First-principles data

- aqueous-phase [Pb(C2H7O7P2)(H2O)4]+, distorted pentagonal pyramidal, singlet, ligand bound by 2 phosphoryl O, protonated at alcohol O and phosphoryl O ×3; ligand, in any protonation state: 1-hydroxyethane-1,1-diphosphonate: ωB97M-V/SMD//B3LYP-D4 with no outer waters Pb partial atomic charge (IAO) 1.30 e, ligand IAO charge, 1-hydroxyethane-1,1-diphosphonate -0.55 e, average intrinsic atomic orbital (IAO) charge per coordinated water molecule 0.06 e, IAO charge on the most positive H 0.449 e